Simulation summary

At the hybrid DFT (HSE06) level, a neutral C interstitial in Sc4Ru3Co [I4/mmm] (32-atom supercell, elemental reference states) (remark: doubtful: it includes the strain energy of another functional's geometry) shows a defect formation enthalpy ΔH_f of 0.31 eV.
At the DFT-PBEsol level, BaSrW2O8 [I-4m2] (remark: doubtful) shows a direction-averaged hole mass m_h (harmonic mean) of 2.405 m_0.
At the PBEsol+DMFT level, Ca substituting for Ba in BaYMnS4 [P21/m] (1 in 4) shows a maximum PM-phase persistent d-shell moment of 3.665 μB and a maximum instantaneous local moment of a d shell of 3.819 μB.
According to DFT-PBEsol, K4Bi3SbS4Se4 [Cm] has a mean nearest-neighbour (NN) distance of bismuth for a coordination number of 6 of 2.892 Å and a mean nearest-neighbour (NN) distance of antimony for a coordination number of 6 of 2.843 Å.
According to PET-OMat-S (machine-learned potential), As-site Se (8-fold site) in KCd4As3 [R-3m] (substitution level 1/12) has a substitution energy of -0.66 eV.
According to hybrid DFT (HSE06), Li-site Zn (site 2 of 3) in Li7TaO6 [R3] (substitution level 1/14) has a calculated widest DOS gap near the Fermi level E_F of 3.578 eV, a calculated energy gap between occupied and unoccupied states of 1.384 eV, a total magnetization of the cell of 1 μB and a maximum local spin moment of 0.111 μB.
According to PET-OMat-S (machine-learned potential), TaNbAs2Se2 [C2/c] has a Θ_D (elastic) of 322.2 K.
According to vdW-DF-C09, a neutral O interstitial in Pt2BiSb [P-6m2] (32-atom supercell, elemental reference states) (remark: doubtful: it includes the strain energy of another functional's geometry) has a defect formation enthalpy ΔH_f of -0.25 eV.
According to DFT-PBEsol, Nb2AlCo5 [C222] has a mean atomic volume of 12.2 Å3/atom.
According to hybrid DFT (HSE06), CaCoTeO5 [C2/c] has a closest atom–atom distance of 1.876 Å.
According to HSE12s, Cu2GeSeS2 [Cc] has a calculated energy band gap of 1.28 eV.
In the lab, undoped TiS3 (P21/m) shows a band gap of 1.3 eV. According to rVV10, Li substituting for S (site 3 of 3) in TiS3 [P21/m] (1 in 24) has a calculated widest DOS gap near the Fermi level E_F of 0.477 eV and a calculated energy gap between occupied and unoccupied states of 0.000 eV.
According to DFT (r2SCAN), a (11-20) film of NiAuIn2 (about 8 Å thick, with Sn for the outermost In) has a D(E) averaged from about 0.2 eV below to about 0.2 eV above E_F of 0.517 states/eV per atom.
At the TM level, PuO2 [Fm-3m] (remark: doubtful) shows a D(E) averaged from about 0.4 eV below to about 0.4 eV above E_F of 0.825 states/eV per atom and a DOS spin polarization near E_F of 100 %.
At the DFT (r2SCAN) level, Sn-site In in Ca5Sn2Sb [Fmmm] (substitution level 1/8) shows a substitution energy of 0.82 eV.
According to DFT (r2SCAN), La2RuSi [R3m] has a lattice parameter a of 4.215 Å and a c-axis lattice parameter of 23.34 Å.
According to DFT (r2SCAN), Te substituting for As in AlB3P3As [Pm] (1 in 8) has a lattice parameter a of 5.690 Å, a b lattice parameter of 3.390 Å, a c-axis lattice parameter of 5.996 Å, an average bond length at the dopant site (4 nearest neighbors) of 2.331 Å and a per-atom volume change ΔV/V_0 of 0.977 %.
At the r2SCAN+SOC level, a neutral Ga antisite on the As site (site 4 of 6) in In6GaPAs6 [Imm2] (28-site supercell) shows a calculated energy gap between occupied and unoccupied states of 0.000 eV.
According to DFT-PBEsol, La2NiAl4Ge2 [I4/mmm] has a D(E) averaged from about 0.2 eV below to about 0.2 eV above E_F of 0.514 states/eV per atom.
According to hybrid DFT (HSE06), the (11-20) Ga2BP3 surface [P3m1] (film thickness 7.3 Å) has an ionization potential of 5.83 eV.
According to MACE-MPA-0 (machine-learned potential), the (100) surface of VRh2Ga [I4/mmm] (7.8 Å film) has an E_surf of 1.92 J/m2.
According to DFT-PBEsol, Zr5GaCdIn [Ima2] has a heat of formation of -0.33 eV per atom.
According to GAM, a neutral missing Ga atom (next to 3 N) in Ga3N2As [P63mc] (48-atom supercell, elemental reference states) has a defect formation enthalpy ΔH_f of 1.27 eV.
According to vdW-DF2, Zn-site Si (6-fold site) in ordered inverse spinel Zn2TiO4 (substitution level 1/8) (remark: doubtful: the moment doesn't fit the electron count, so bands are partly filled on this k-mesh) has a total magnetization of the cell of 0.961 μB and a maximum local spin moment of 0.755 μB.
According to DFT-PBEsol, P substituting for Te (site 3 of 3) in a sheet of Sb4STe5 (1 in 10) (remark: doubtful) has a total magnetization of the cell of 0.296 μB and a maximum local spin moment of 0.060 μB.
At the DFT (LDA) level, the (110) surface of W3Cr [Fm-3m] (8.7 Å film) shows a work function Φ of 5.07 eV.
In the lab, undoped Al2SiO5 (kyanite, P-1) shows a band gap of 9.4 eV (300 K, normal-incidence specular reflectance). At the hybrid DFT (HSE06) level, Al-site Sb (site 4 of 4) in kyanite (Al2SiO5) (substitution level 1/8) shows a calculated widest DOS gap near the Fermi level E_F of 4.332 eV and a calculated energy gap between occupied and unoccupied states of 4.332 eV.
According to BLYP, the (100) La6Ag5Al surface [Cmmm] (film thickness 7.9 Å) has a work function Φ of 2.11 eV.
According to DFT-PBEsol, the (001) HfAuIn surface [Cmcm] (film thickness 5.1 Å) has a D(E) averaged from about 0.2 eV below to about 0.2 eV above E_F of 0.785 states/eV per atom.
At the MACE-MPA-0 (machine-learned potential) level, a neutral missing Mn atom (site 1 of 2) in Mn4GeS8 [R-3m] (26-atom supercell, elemental reference states) (remark: doubtful: it relaxed to a cell whose proportions differ from the given one's by over 8%) shows a defect formation enthalpy ΔH_f of 0.80 eV.
At the DFT-PBEsol level, the (100) Ti5PtZn2 surface [I4/mmm] (film thickness 5.7 Å) shows an average nearest-neighbor distance of 2.655 Å, an extent of the slab's atomic coordinates along the surface normal of 4.005 Å and a closest atom–atom distance of 2.582 Å.
At the hybrid DFT (HSE06) level, a (100) film of YInGaN3 (about 11 Å thick (on the ordered crystal's own axes)) shows a calculated minimum direct band gap of 2.556 eV.